Crystal	Symmetry	Case	Method	Result
Sn$_{2}$CN$_{4}$	Aea2	+2.4% strain along the [001] axis, no transverse cell relaxation	DFT-r2SCAN	strain energy 3.018 meV atom⁻¹; uniaxial stress σ (positive in tension) 2.135 GPa
InB$_{3}$N$_{4}$	P$\bar{4}$3m	-1% biaxial strain parallel to (111)	SCAN	strain energy 2.833 meV atom⁻¹; half-trace of the in-plane stress tensor (compression negative) -5.366 GPa
LiCdPTe4	I-4	-0.8% uniaxial strain along [110]	DFT-PBEsol	strain energy 0.083 meV atom⁻¹; uniaxial stress σ (positive in tension) -0.107 GPa
CdZn5S4Se2	P3m1	+6.75% shear strain between [0001] and [11-20]	DFT-r2SCAN	strain energy 7.235 meV atom⁻¹; τ$_{shear}$ 1.586 GPa
CsKAgSb	P2$_{1}$/m	-1.2% biaxial strain parallel to (001)	r2SCAN+D3(BJ)+SOC	strain energy 0.654 meV atom⁻¹; half-trace of the in-plane stress tensor (compression negative) -0.236 GPa
LuMoO$_{4}$Br	P$\bar{1}$	[001] axis strained uniaxially by -0.8%	DFT-PBEsol	strain energy 0.325 meV atom⁻¹; uniaxial stress σ (positive in tension) -0.758 GPa
Ba$_{2}$YAg$_{5}$S$_{6}$	C2/m	+0.5% biaxial strain parallel to (010)	PET-MAD-S 1.6 (machine-learned potential)	strain energy 0.384 meV atom⁻¹; half-trace of the in-plane stress tensor (compression negative) 0.516 GPa
cadmium oxide	Fm$\bar{3}$m	-0.8% biaxial strain parallel to (001)	LAK	strain energy 1.371 meV atom⁻¹; half-trace of the in-plane stress tensor (compression negative) -1.742 GPa
Zn$_{2}$STe	P$\bar{4}$m2	+1.6% strain along the [001] axis, no transverse cell relaxation	DFT-PBEsol	strain energy 0.933 meV atom⁻¹; uniaxial stress σ (positive in tension) 1.333 GPa
Ba2Br5	Ibam	-1.5% biaxial strain in the (001) plane	DFT-HSE06	strain energy 2.455 meV atom⁻¹; half-trace of the in-plane stress tensor (compression negative) -0.823 GPa
B$_{4}$P$_{3}$Sb	Amm2	[001] axis strained uniaxially by +0.75%	PET-MAD-S 1.6 (machine-learned potential)	strain energy 0.542 meV atom⁻¹; uniaxial stress σ (positive in tension) 1.815 GPa
Ba$_{4}$SSe$_{3}$	Cmmm	+2.4% biaxial (100) strain at constant perpendicular cell length	PET-OMAD-S+D3(BJ) (machine-learned potential)	strain energy 11.27 meV atom⁻¹; half-trace of the in-plane stress tensor (compression negative) 2.158 GPa
wurtzite magnesium telluride	-	+3% biaxial (0001) strain at constant perpendicular cell length	DFT (LDA)	strain energy 15.77 meV atom⁻¹; half-trace of the in-plane stress tensor (compression negative) 2.396 GPa
zinc-blende CdTe	F-43m	+1% biaxial strain in the (111) plane	Stillinger-Weber (force field)	strain energy 1.697 meV atom⁻¹; half-trace of the in-plane stress tensor (compression negative) 0.792 GPa
clausthalite (lead selenide)	-	shear strain of +4.5% between the [110] and [001] directions	r2SCAN+rVV10	strain energy 3.277 meV atom⁻¹; τ$_{shear}$ 0.806 GPa
ScInGaN$_{3}$	P3m1	[0001] axis strained uniaxially by +1.5%	TM	strain energy 2.521 meV atom⁻¹; uniaxial stress σ (positive in tension) 5.280 GPa
Pt$_{2}$SSe	P$\bar{4}$m2	-3% strain along the [110] axis, no transverse cell relaxation	SG4	strain energy 7.535 meV atom⁻¹; uniaxial stress σ (positive in tension) -4.068 GPa
indium(III) oxide	C2/m	[100] axis strained uniaxially by -1.5%	PET-OMAD-S (machine-learned potential)	strain energy 0.875 meV atom⁻¹; uniaxial stress σ (positive in tension) -1.510 GPa
TiSi$_{3}$C$_{4}$	Amm2	[010] axis strained uniaxially by +0.75%	GFN1-xTB (tight binding)	strain energy 0.497 meV atom⁻¹; uniaxial stress σ (positive in tension) 1.860 GPa
Na2CaHfTe4	P2/m	under biaxial strain of -1.6% in the (001) plane	rev-vdW-DF2	strain energy 3.337 meV atom⁻¹; half-trace of the in-plane stress tensor (compression negative) -1.115 GPa
Ac$_{4}$Se$_{3}$STe$_{2}$	Cm	[010] axis strained uniaxially by +1%	DFT-PBEsol	strain energy 0.448 meV atom⁻¹; uniaxial stress σ (positive in tension) 0.427 GPa
K$_{2}$SrSnTe$_{4}$	I$\bar{4}$2m	[100] axis strained uniaxially by -1.5%	DFT-PBEsol	strain energy 0.745 meV atom⁻¹; uniaxial stress σ (positive in tension) -0.462 GPa
NaCl-type tin monoselenide	-	[111] axis strained uniaxially by -4.5%	DFT-PBEsol	strain energy 8.351 meV atom⁻¹; uniaxial stress σ (positive in tension) -2.104 GPa
Ga2AlBP4	Amm2	-4.5% uniaxial strain along [010], other dimensions held	GFN1-xTB (tight binding)	strain energy 20.72 meV atom⁻¹; uniaxial stress σ (positive in tension) -7.881 GPa
tetragonal PTO	P4mm	[110] axis strained uniaxially by -0.75%	DFT-r2SCAN	strain energy 0.138 meV atom⁻¹; uniaxial stress σ (positive in tension) -0.937 GPa
silver plumbite	C2/c	-1.2% biaxial strain parallel to (010)	PET-OMat-S (machine-learned potential)	strain energy 1.310 meV atom⁻¹; half-trace of the in-plane stress tensor (compression negative) -0.932 GPa
FrLi$_{3}$S$_{2}$	P$\bar{3}$m1	-2% biaxial strain parallel to (10$\bar{1}$0)	DFT-PBEsol	strain energy 1.020 meV atom⁻¹; half-trace of the in-plane stress tensor (compression negative) -0.258 GPa
Sb$_{2}$SnSe$_{5}$	P1	-2.4% biaxial (001) strain at constant perpendicular cell length	SCAN+rVV10	strain energy 4.093 meV atom⁻¹; half-trace of the in-plane stress tensor (compression negative) -0.842 GPa
LaZnPO	R$\bar{3}$m	[11$\bar{2}$0] axis strained uniaxially by -4.5%	MACE-MPA-0 (machine-learned potential)	strain energy 15.36 meV atom⁻¹; uniaxial stress σ (positive in tension) -5.899 GPa
HgZn$_{3}$S$_{3}$Te	R3m	[1$\bar{1}$00] axis strained uniaxially by +0.8%	DFT-r2SCAN	strain energy 0.101 meV atom⁻¹; uniaxial stress σ (positive in tension) 0.444 GPa
Pb$_{4}$SSe$_{2}$Te	P2/m	+1.6% biaxial (001) strain at constant perpendicular cell length	DFT-PBEsol	strain energy 4.957 meV atom⁻¹; half-trace of the in-plane stress tensor (compression negative) 1.690 GPa
Al$_{3}$InS$_{6}$	Cm	+3% biaxial (001) strain at constant perpendicular cell length	MACE-MPA-0 (machine-learned potential)	strain energy 10.58 meV atom⁻¹; half-trace of the in-plane stress tensor (compression negative) 2.018 GPa